When tin impurity atoms dissolved in Al₃Ni₂ [P3̄m1] (chemical potentials bounded by the elemental phases or spontaneous vacancy formation, competing compounds not considered) is calculated with RPBE on r2SCAN geometries (remark: the same calculation in r2SCAN missed its lab check; this route is in doubt), the equilibrium activation energy of diffusion by Ni vacancies, from its most stable site (Ni-rich) is 6.35 eV, the equilibrium activation energy of diffusion by Al vacancies, from its most stable site (Ni-rich) is 2.38 eV, the equilibrium activation energy of diffusion by Ni vacancies, from its most stable site (Al-rich) is 2.39 eV and the equilibrium activation energy of diffusion by Al vacancies, from its most stable site (Al-rich) is 3.38 eV.
We ran RPBE on r2SCAN geometries on rhodium impurity atoms dissolved in NiSi [Pnma] (chemical potentials bounded by the elemental phases or spontaneous vacancy formation, competing compounds not considered) (remark: the same calculation in r2SCAN missed its lab check) and found that its equilibrium activation energy of diffusion by Ni vacancies, from its most stable site (Ni-rich) is 4.19 eV and its equilibrium activation energy of diffusion by Ni vacancies, from its most stable site (Si-rich) is 3.27 eV.